Calculated properties

* saturated AlN(10-10) with one Al–OH bond per topmost Al and one N–H bond per topmost N, band of the C-H stretch of CH3 bonded to N (the 3rd highest in wavenumber of 3 such; one mode per cell) at the reacting site after the step O-H* + Hf(NMe2)4 → O-Hf(NMe2)3* + HNMe2, 0.9 nm² cell: DFT (PBEsol) (remark: not checked against measurements; the product may have lower forms) infrared intensity (per cell, field normal to the surface) 1.4 km/mol